Calculated properties

- IGZO (P2/m), (Li_Zn–F_i) defect complex, Ga and Zn ordered in rows, charge +1, spin 3/2, about C1 symmetry, nucleus: Zn with 4 O at 1.94 to 1.98 Å, 4.22 Å from the atom with the most spin: PBEsol on HSE06 geometries CQ(⁶⁷Zn) -5.50 MHz, Voronoi spin population of the atom 0.026 electrons
- wurtzite zinc(II) oxide, point defect Re_Zn, charge +2, spin 3/2, about Cs symmetry, nucleus: Zn with 4 O at 1.96 to 2.07 Å, 3.47 Å from the atom with the most spin, mean of 2 alike: DD-PBE0 on HSE06 geometries CQ(⁶⁷Zn) 11.7 MHz, Voronoi spin population of the atom 0.007 electrons
- beta-Ga2O3 (C2/m), Zn on Ga's site next to interstitial H, charge +1, spin 1/2, on the Ga site with 4 O at a mean 1.84 Å, about C1 symmetry, nucleus: Zn with 4 O at 1.84 to 2.04 Å, part of the defect, 2.01 Å from the atom with the most spin: PBEsol on HSE06 geometries CQ(⁶⁷Zn) -32.3 MHz, Voronoi spin population of the atom 0.015 electrons